formula & symmetry & system & theory & remark & result \\
\hline
CH2CH on the mixed cobalt/silicon-terminated CoSi (100) surface & - & - & rev-vdW-DF2 & - & net Bader charge of the adsorbate -0.84 e; work function change upon adsorption at one adsorbate per 1.17 nm² -0.13 eV; highest unscaled harmonic adsorbate frequency ω_max 3085 cm-1 \\
gaseous PI3 & - & name: phosphorus triiodide & ωB97M-V//ωB97X-D3(BJ) & - & proportion of I 5p character in the vertically ionised molecular orbital 65 %; proportion of P 3p character in the vertically ionised molecular orbital 24 %; proportion of P 3s character in the vertically ionised molecular orbital 10 %; rms radius of the hole orbital for vertical ionization 2.4 angstrom \\
AlCl3 adsorbed on the hydroxylated α-Al2O3 (0001) surface (15.3 bridging OH nm⁻²) & - & coverage 0.73 × 10¹⁴ cm⁻², molecular state & RPBE-D3//r²SCAN+rVV10 & not checked against measurements & adsorption energy relative to ½ Al2Cl6 -1.79 eV \\
monoclinic gallium oxide & - & C_O defect, O site surrounded by 3 Ga atoms averaging 1.87 Å away, m_tot(q = +5) = 1 μB, m_tot(q = +4) = 0 μB & r2SCAN & it has rearranged away from the named sites; the same atoms are lower as another defect; an unsure charge correction; one charge would lose its carrier to a band; from an extrapolated curve; such values missed their lab check & ΔE_rel at q = +5, initial geometry q = +4 1.08 eV \\
zinc blende GaN doped with 50% Sc on the cation sites & - & cell and ions relaxed to zero stress, single Ga24Sc24N48 SQS cell & r²SCAN+rVV10 & - & crystal volume per cation-sublattice site 25.58 Å^3 \\
clean Si(001)-2x1 & - & reaction AsH2C(CH3)3(g) → AsHC(CH3)3* + H* (dissociative adsorption) at neighbouring atoms of two dimers in one row (bare Si and bare Si), 2.36 nm² simulation cell & r²SCAN+rVV10 & this method missed its lab check on barriers; the path was followed in a higher electronic state & Ea from the adsorbed state 0.31 eV; saddle-point energy relative to the separated reactants -1.18 eV; backward reaction barrier 1.30 eV \\
amorphous silicon oxycarbide with 9% C and no H (modelled as Si42C10O64) & - & reaction Si-O + HF → Si-F + H-O of one molecule with one Si-O bond, lowest found in a search over such bonds & r²SCAN+rVV10 & barely checked against measurements; the glass is a bond-switching model; probably about 0.2 eV too low, to judge by coupled cluster on molecules & saddle-point energy (isolated molecule + pristine glass taken as zero) -0.04 eV \\
β-Si3N4(0001) with 6.0 × 10¹⁴ NH2/cm² and 6.0 × 10¹⁴ NH/cm² & - & etch step (*N)2(*NH)Si(OH) + H2O(g) → (*N)2Si(OH)2···*NH2 (H2O adding across the Si-N back bond (to *NH)), lateral cell size: 1.50 nm² & rev-vdW-DF2//r²SCAN+rVV10 & not checked against measurements & reactant adsorption energy (negative if bound) -0.53 eV; energy change on forming the product from the separated reactants 0.98 eV \\
the gas-phase ion-pair formation e⁻ + PFCl → PCl⁺ + F⁻ + e⁻ & - & - & ωB97M-V//ωB97X-D3(BJ) & not checked against measurements & reaction threshold energy from thermochemistry at 0 K 10.62 eV \\
MoOI3 adsorbed on Mo(110) & - & - & detailed balance with unit sticking on rev-vdW-DF2 & this method missed its lab check on binding energies; some starts fell apart, so it may be short-lived & base-10 logarithm of the desorption rate constant in s⁻¹ at 200 °C -54.2; base-10 logarithm of the desorption rate constant in s⁻¹ at 300 °C -41.4; base-10 logarithm of the desorption rate constant in s⁻¹ at 400 °C -32.4 \\
bare AlN(10-10) & - & reacted AlMe3 (split into C2H6Al (on Al and N) and CH3 (on Al)), coverage 1.08 per nm² & r²SCAN on r²SCAN+rVV10 geometries & other products may be lower & vacuum level (VL) shift due to the adsorbate, referenced to the adsorbate-free surface 0.00 eV \\
In-Ga-Zn oxide (amorphous, 1:3:2 metal atomic ratio) & - & Ga atom (neighbours O at 1.81, 1.83 and 1.86 Å; nearest metal Zn at 2.82 Å; 1.77 Å from the defect) with the most spin in its sphere at an O vacancy (charge +1; the missing O was bonded to 2 Ga and 1 Zn; nearest metals Ga at 1.8 Å, Ga at 1.8 Å, Zn at 2.1 Å, Ga at 2.9 Å and Zn at 3.5 Å) & r2SCAN & not checked against measurements; a learned potential made the glass; this method's Ga and In couplings were 30 to 70% too small in two measured radicals; the isotropic part lacks core polarization; this form is never the stable one in HSE06 & isotropic ⁶⁹Ga hyperfine interaction A_iso 973 MHz; ⁶⁹Ga principal HFCC (smallest in magnitude) 918 MHz; ⁶⁹Ga hyperfine tensor eigenvalue of second-largest magnitude 923 MHz; principal ⁶⁹Ga HFCC (largest in magnitude) 1079 MHz \\
Ba4Bi3 & I-43d & r2SCAN structure & r²SCAN + spin-orbit coupling + Boltzmann transport with a constant relaxation time & the same calculation in r2SCAN missed its lab check on Hall coefficients for a constant mean free path; without dispersion, so weakly bound layers or chains may lie too far apart & 295 K ordinary Hall coeff. (low field, − for electrons, + for holes) 64.6 ×10⁻¹⁰ m³/C \\
gaseous Au(C2H4) & - & name: (ethylene)gold & ωB97M-V//ωB97X-D3(BJ) & not checked against measurements; unsure, as CCSD(T) disagrees & adiabatic electron affinity (anion is a weakly bound complex of fragments) 1.60 eV; VDE of the anion (dissociated into weakly bound fragments) 1.99 eV \\
Zr2Si (dizirconium silicide) & I4/mcm & Zr-rich by 0.2 at.% & RPBE + transition-state theory with r²SCAN vibrations & the same calculation in r2SCAN missed its lab check on diffusion in compounds; a lower path may exist & Arrhenius activation energy of the c-axis mass-transport diffusion coefficient of Si (not the tracer coefficient) at 300 °C 1.78 eV; log10 D_Si (cm²/s) at 100 °C, ∥ c, net transport, not tracer -27.3; log10 D_Si (cm²/s) at 300 °C, ∥ c, net transport, not tracer -18.8; log10 D_Si (cm²/s) at 400 °C, ∥ c, net transport, not tracer -16.5 \\
a-SiO2 with Si-CH3 species at an areal density of 4.1 nm⁻² & - & etch step (*O)3Si(CH3) + HF(g) + HF(g) → (*O)2SiF(CH3) + *OH + HF(g) (HF breaking the Si-O back bond, with a second HF as the proton's relay), at the Si atom initially coordinated to three O at 1.61, 1.64 and 1.66 Å and one C at 1.84 Å, breaking the 1.66 Å bond, 1.45 nm² supercell & HSE06-D3(BJ)//r²SCAN+rVV10 with a CCSD(T) cluster correction & not checked against measurements; a better way to the gas may need less; may include the release of crowding strain; one patch of a glass that a learned potential made; one site of one small amorphous model & desorption energy of the gas-phase product 0.31 eV \\